First-principles data

OFR2 run on MgNi2In (P63/mmc) finished: density of states within about 0.2 eV of the Fermi level = 0.609 states/eV per atom